Computed values

At the PET-OMat-S (machine-learned potential) level, Cr<sub>6</sub>TiP<sub>4</sub> (P-6m2, #187) shows a C<sub>44</sub> of 134.3 GPa and a polycrystalline Poisson's ratio ν (Hill average) of 0.293. According to PET-OMat-S (machine-learned potential), Mn3Ge2 (R-3m) has a C<sub>44</sub> of 59.08 GPa, a polycrystalline Poisson's ratio ν (Hill average) of 0.213, a longitudinal wave velocity of the polycrystalline aggregate of 5.135 km/s, a speed of sound (shear waves, polycrystal) of 3.099 km/s and a Debye temperature from elastic constants of 425.7 K. At the PET-OMat-S (machine-learned potential) level, DyLiRb<sub>2</sub>Br<sub>6</sub> (P4/mmm, #123) shows a C<sub>44</sub> of 7.74 GPa, a polycrystalline Poisson's ratio ν (Hill average) of 0.288, a longitudinal wave velocity of the polycrystalline aggregate of 2.599 km/s, a speed of sound (shear waves, polycrystal) of 1.419 km/s and a Debye temperature from elastic constants of 144.3 K. According to SevenNet-0+D3(BJ) (machine-learned potential), ScBiSe3 (Cm) has a C<sub>44</sub> of 9.12 GPa and a polycrystalline Poisson's ratio ν (Hill average) of 0.312. At the PET-OMat-S (machine-learned potential) level, RhNaRb<sub>2</sub>Cl<sub>6</sub> (P-3m1, #164) shows a C<sub>44</sub> of 0.86 GPa, a polycrystalline Poisson's ratio ν (Hill average) of 0.324, a longitudinal wave velocity of the polycrystalline aggregate of 2.101 km/s, a speed of sound (shear waves, polycrystal) of 1.072 km/s and a Debye temperature from elastic constants of 114.8 K. At the PET-OMat-S (machine-learned potential) level, PtRh<sub>3</sub> (I4/mmm, #139) shows a C<sub>44</sub> of 153.3 GPa, a polycrystalline Poisson's ratio ν (Hill average) of 0.276, a longitudinal wave velocity of the polycrystalline aggregate of 5.360 km/s, a speed of sound (shear waves, polycrystal) of 2.980 km/s and a Debye temperature from elastic constants of 406.0 K. At the PET-OMat-S (machine-learned potential) level, ScCu2Al3 (P6/mmm) shows a C<sub>44</sub> of 72.00 GPa and a polycrystalline Poisson's ratio ν (Hill average) of 0.221. According to PET-OMAD-S (machine-learned potential), Cd<sub>6</sub>Se<sub>5</sub>Te (P31m, #157) has a C<sub>44</sub> of 12.10 GPa, a polycrystalline Poisson's ratio ν (Hill average) of 0.370, a longitudinal wave velocity of the polycrystalline aggregate of 3.431 km/s, a speed of sound (shear waves, polycrystal) of 1.560 km/s and a Debye temperature from elastic constants of 170.3 K. At the PBEsol level, Cs<sub>2</sub>SiH<sub>6</sub> (Fm-3m, #225) shows a C<sub>44</sub> of 9.87 GPa, a polycrystalline Poisson's ratio ν (Hill average) of 0.284, a longitudinal wave velocity of the polycrystalline aggregate of 3.017 km/s, a speed of sound (shear waves, polycrystal) of 1.658 km/s and a Debye temperature from elastic constants of 217.6 K. At the EAM (force field) level, Cu<sub>2</sub>PtCo (I4/mmm, #139) shows a C<sub>44</sub> of 84.35 GPa, a polycrystalline Poisson's ratio ν (Hill average) of 0.365, a longitudinal wave velocity of the polycrystalline aggregate of 4.306 km/s, a speed of sound (shear waves, polycrystal) of 1.985 km/s and a Debye temperature from elastic constants of 292.2 K. According to PET-OMat-S (machine-learned potential), Co<sub>2</sub>VSi<sub>3</sub> (R3m, #160) has a C<sub>44</sub> of 82.28 GPa, a polycrystalline Poisson's ratio ν (Hill average) of 0.308, a longitudinal wave velocity of the polycrystalline aggregate of 7.068 km/s, a speed of sound (shear waves, polycrystal) of 3.722 km/s and a Debye temperature from elastic constants of 526.0 K. At the r2SCAN level, TiAu4 (I4/m) shows a C<sub>44</sub> of 70.77 GPa, a polycrystalline Poisson's ratio ν (Hill average) of 0.383, a longitudinal wave velocity of the polycrystalline aggregate of 3.651 km/s, a speed of sound (shear waves, polycrystal) of 1.591 km/s and a Debye temperature from elastic constants of 208.2 K. At the PET-OMAD-S (machine-learned potential) level, Sc<sub>5</sub>CN<sub>4</sub> (I4/m, #87) shows a C<sub>44</sub> of 129.7 GPa, a polycrystalline Poisson's ratio ν (Hill average) of 0.215, a longitudinal wave velocity of the polycrystalline aggregate of 9.317 km/s, a speed of sound (shear waves, polycrystal) of 5.614 km/s and a Debye temperature from elastic constants of 822.1 K. According to MACE-MPA-0 (machine-learned potential), Al<sub>3</sub>NiCoRh (P3m1, #156) has a C<sub>44</sub> of 66.67 GPa and a polycrystalline Poisson's ratio ν (Hill average) of 0.313. At the MACE-MPA-0 (machine-learned potential) level, AuPtK<sub>5</sub>O<sub>2</sub> (P4/mmm, #123) shows a C<sub>44</sub> of 7.54 GPa and a polycrystalline Poisson's ratio ν (Hill average) of 0.270. According to SevenNet-0 (machine-learned potential), Pd<sub>6</sub>Ca<sub>2</sub>As<sub>3</sub> (P-62m, #189) has a C<sub>44</sub> of 19.61 GPa, a polycrystalline Poisson's ratio ν (Hill average) of 0.394, a longitudinal wave velocity of the polycrystalline aggregate of 3.834 km/s, a speed of sound (shear waves, polycrystal) of 1.607 km/s and a Debye temperature from elastic constants of 202.4 K. At the PBEsol level, CaScZnGa (F-43m) shows a C<sub>44</sub> of 53.30 GPa, a polycrystalline Poisson's ratio ν (Hill average) of 0.237, a longitudinal wave velocity of the polycrystalline aggregate of 4.961 km/s, a speed of sound (shear waves, polycrystal) of 2.912 km/s and a Debye temperature from elastic constants of 351.4 K. At the PBEsol level, Cd<sub>6</sub>SSe<sub>5</sub> (P31m, #157) shows a C<sub>44</sub> of 13.09 GPa, a polycrystalline Poisson's ratio ν (Hill average) of 0.370, a longitudinal wave velocity of the polycrystalline aggregate of 3.663 km/s, a speed of sound (shear waves, polycrystal) of 1.663 km/s and a Debye temperature from elastic constants of 184.6 K. At the EAM (force field) level, Ni<sub>3</sub>PdCo<sub>3</sub> (I4mm, #107) shows a C<sub>44</sub> of 99.68 GPa, a polycrystalline Poisson's ratio ν (Hill average) of 0.333, a longitudinal wave velocity of the polycrystalline aggregate of 5.225 km/s, a speed of sound (shear waves, polycrystal) of 2.615 km/s and a Debye temperature from elastic constants of 385.2 K. At the PET-MAD-S 1.6 (machine-learned potential) level, Ru<sub>2</sub>SrGeP (I4mm, #107) shows a C<sub>44</sub> of 51.65 GPa and a polycrystalline Poisson's ratio ν (Hill average) of 0.199. According to PET-MAD-S 1.6 (machine-learned potential), Ag5Al2 (I4/mmm) has a C<sub>44</sub> of 51.96 GPa, a polycrystalline Poisson's ratio ν (Hill average) of 0.358, a longitudinal wave velocity of the polycrystalline aggregate of 3.771 km/s, a speed of sound (shear waves, polycrystal) of 1.774 km/s and a Debye temperature from elastic constants of 233.1 K. According to MACE-MPA-0 (machine-learned potential), Ru3Rh3Co (R3m) has a C<sub>44</sub> of 140.5 GPa, a polycrystalline Poisson's ratio ν (Hill average) of 0.259, a longitudinal wave velocity of the polycrystalline aggregate of 6.568 km/s, a speed of sound (shear waves, polycrystal) of 3.744 km/s and a Debye temperature from elastic constants of 516.6 K. At the PET-OMAD-S (machine-learned potential) level, magnesium germanium nitride (I-42d, #122) shows a C<sub>44</sub> of 130.1 GPa, a polycrystalline Poisson's ratio ν (Hill average) of 0.283, a longitudinal wave velocity of the polycrystalline aggregate of 7.585 km/s, a speed of sound (shear waves, polycrystal) of 4.172 km/s and a Debye temperature from elastic constants of 608.4 K. According to PET-OMat-S (machine-learned potential), GaZnHf<sub>4</sub> (P4/mcc, #124) has a C<sub>44</sub> of 59.85 GPa, a polycrystalline Poisson's ratio ν (Hill average) of 0.316, a longitudinal wave velocity of the polycrystalline aggregate of 3.781 km/s, a speed of sound (shear waves, polycrystal) of 1.963 km/s and a Debye temperature from elastic constants of 242.1 K.